Simulation summary

Compound & Space group & System & Theory & Remark & Result \\
\hline
(Y, F)-codoped Hf0.5Zr0.5O2 in the antipolar Pbca structure (12.5% cation and 6.25% anion substitution, respectively) & - & fully relaxed, single Hf14Zr14Y4O60F4 SQS & r²SCAN+rVV10 & - & cell volume per cation 34.09 Å³ \\
InP:Hg (F-43m, [Hg] = 1.2×10²¹ cm⁻³, 6.25% of the In sublattice) & - & ordered neutral dopants, r2SCAN+rVV10 lattice parameters of the pristine host, spin-orbit coupling neglected & r2SCAN & not checked against measurements & band velocity at the Fermi surface normalized to the undoped band's (corrected for the dopant array's band folding) 1.01; Bloch character of the unfolded band at the Fermi energy 76 %; contribution of mercury orbitals to the band on the Fermi surface (FS) 7.5 %; fraction of the band on the replaced host atom prior to doping, at the Fermi surface 1.7 % \\
4H-silicon carbide & No. 186 & C on the Si site adjacent to S incorporated on the C sublattice (C_Si–S_C), 4H polytype, charge state +1, point group Cs & r2SCAN & - & mean C–C distance (defect C to 3 neighbours) 1.581 Å; total spin moment m_spin 1 μB \\
hafnium dioxide & - & knocked-on oxygen atom, 192-atom baddeleyite supercell (monoclinic, a < b < c, β = 99°) at 0 K, recoiling atom bonded to 4 Hf, launched along [1 0.58 -0.25] 31° away from a bonded-neighbour direction, passing the O atom 2.8 Å ahead at 1.0 Å, one trajectory, recoil energy 35.7 eV & r²SCAN molecular dynamics & - & primary knock-on atom (PKA) kinetic energy E_k at a simulation time of 27.63 fs 15.83 eV; primary knock-on atom (PKA) kinetic energy E_k at a simulation time of 41.5 fs 5.51 eV; primary knock-on atom (PKA) kinetic energy E_k at a simulation time of 62.92 fs 1.20 eV; primary knock-on atom (PKA) kinetic energy E_k at a simulation time of 93.46 fs 0.20 eV; primary knock-on atom (PKA) kinetic energy E_k at a simulation time of 139.31 fs 0.24 eV; primary knock-on atom (PKA) kinetic energy E_k at a simulation time of 209.43 fs 0.52 eV \\
indium gallium oxide (amorphous, 1 In per 5 Ga) & - & O atom (bonded to 3 Ga at 1.84 to 1.97 Å), non-defective cell, melt-quench realization 8 & HSE06 on r²SCAN geometries & such values missed their lab check; a learned potential made the glass & C_Q (e²qQ/h) of ¹⁷O 7.21 MHz \\
bare (-111) surface of monoclinic ZrO2 & - & C atom (bonded to O and Co, and to O of the surface) of intact adsorbed dicobalt hexacarbonyl tert-butylacetylene, adsorbate coverage of 0.75 per nm² & HSE06 ΔSCF on r²SCAN+rVV10 geometries & its lab check passed, but had no case like this; at best metastable, as a reacted form is lower; less sure, as electrons probably drifted into a level that the hole pulls down & C 1s core-level binding energy (CLBE, from the surface's pre-adsorption vacuum level, aligned to one measured peak) 292.36 eV \\
β-gallia & - & H in an interstitial position adjacent to an O self-interstitial (H_i–O_i), spin magnetic moments of 0 and 1 μB in charge states +1 and 0, respectively & HSE06 & a lower electronic state was found; one charge is never the lowest (negative U); one vibration describes it poorly; from an extrapolated curve; such values missed their lab check & Huang–Rhys factor in charge state 0, starting from the geometry of charge state +1 130 \\
HfO2 (polar orthorhombic, No. 29) doped with Ca and Ta on 6.25% and 12.5% of the cation sites respectively & - & unstressed, one Hf26Ta4Ca2O64 SQS, uniform polarization inversion, SA-type oxygen displacement across the cation planes, Pbcm structure on the path & HSE06 on r²SCAN+rVV10 geometries & not checked against measurements & energy barrier to polarisation reversal, ΔE_b 184.9 meV per formula unit \\